First-principles data

Ca2Si3C (space group R32) by DFT-r2SCAN (remark: doubtful: it includes the strain energy of another functional's geometry) -> formation energy per atom -0.1 eV/atom